Calculated properties

LiYGa<sub>4</sub> [P-6m2] was studied in r²SCAN, where its mean Bader atomic volume of lithium equals 3.7 Å³, its mean Bader atomic volume of yttrium equals 16.2 Å³ and its mean Bader atomic volume of gallium equals 22.6 Å³.
Within r²SCAN, BaAgAu<sub>2</sub>Ga [I-4m2] is found to have a mean Bader atomic volume of barium of 26.1 Å³, a mean Bader atomic volume of silver of 20.8 Å³, a mean Bader atomic volume of gold of 26.9 Å³ and a mean Bader atomic volume of gallium of 18.6 Å³.
Within r²SCAN, MnCr<sub>2</sub>Se<sub>4</sub> [Fd-3m] is found to have a mean Bader atomic volume of manganese of 15.4 Å³, a mean Bader atomic volume of chromium of 10.9 Å³ and a mean Bader atomic volume of selenium of 28.6 Å³.
Zr<sub>4</sub>FePd [P4/mcc] was studied in r²SCAN, where its mean Bader atomic volume of zirconium equals 18.8 Å³, its mean Bader atomic volume of iron equals 19.9 Å³ and its mean Bader atomic volume of palladium equals 22.4 Å³.
W5Mo6Al [Immm] was studied in r²SCAN, where its mean Bader atomic volume of tungsten equals 16.7 Å³, its mean Bader atomic volume of molybdenum equals 15.9 Å³ and its mean Bader atomic volume of aluminum equals 9.2 Å³.
Within r²SCAN, Y<sub>3</sub>Cu<sub>11</sub> [Immm] is found to have a mean Bader atomic volume of yttrium of 15.0 Å³ and a mean Bader atomic volume of copper of 15.6 Å³.
Within r²SCAN, Hf<sub>4</sub>Fe<sub>4</sub>Ge<sub>7</sub> [I4/mmm] is found to have a mean Bader atomic volume of hafnium of 14.4 Å³, a mean Bader atomic volume of iron of 11.8 Å³ and a mean Bader atomic volume of germanium of 17.9 Å³.
Within r2SCAN+rVV10, Y<sub>8</sub>GeAs<sub>3</sub>Te<sub>4</sub> [R-3m] is found to have a mean Bader atomic volume of yttrium of 16.3 Å³, a mean Bader atomic volume of germanium of 35.0 Å³, a mean Bader atomic volume of arsenic of 34.3 Å³ and a mean Bader atomic volume of tellurium of 40.0 Å³.
Within r²SCAN, Ca3NiAg [P21/m] is found to have a mean Bader atomic volume of calcium of 17.5 Å³, a mean Bader atomic volume of nickel of 30.2 Å³ and a mean Bader atomic volume of silver of 51.8 Å³.
Within r2SCAN+U, MnTaWO6 [P42nm] is found to have a mean Bader atomic volume of manganese of 9.6 Å³, a mean Bader atomic volume of tantalum of 9.1 Å³, a mean Bader atomic volume of tungsten of 9.8 Å³ and a mean Bader atomic volume of oxygen of 12.7 Å³.
Within r2SCAN+rVV10, AgTe<sub>2</sub>Se<sub>3</sub> [Immm] is found to have a mean Bader atomic volume of silver of 18.1 Å³, a mean Bader atomic volume of tellurium of 28.7 Å³ and a mean Bader atomic volume of selenium of 24.5 Å³.
Ag2Mg(SeO3)2 [C2/m] was studied in r²SCAN, where its mean Bader atomic volume of silver equals 17.2 Å³, its mean Bader atomic volume of magnesium equals 4.8 Å³, its mean Bader atomic volume of selenium equals 13.1 Å³ and its mean Bader atomic volume of oxygen equals 13.0 Å³.